Simulation summary

With r²SCAN+rVV10, we obtain for single-layer GaS stacked on polar single-layer Ga<sub>2</sub>Te<sub>3</sub> with the α-In<sub>2</sub>Se<sub>3</sub> structure (2×2 on √3×√3 cells, rotated by 30°, the polar layer strained to fit, the polar layer's dipole away from GaS, which lies on its sixfold side) (remark: not checked against measurements) an interlayer binding energy of 12.69 meV/Å², an interlayer spacing between the facing atomic planes of 3.630 Å, an electrostatic potential step (vacuum above minus below) of -0.809 V and an electron transfer from the polar layer to GaS of -0.73 ×10¹² cm⁻².
With r²SCAN-D4//ωB97X-D3(BJ), we obtain for the gas-phase dissociation Cr(CO)4(NMe3) → Cr(CO)3(NMe3) + CO (remark: not checked against measurements) a bond dissociation energy at 0 K of 1.64 eV.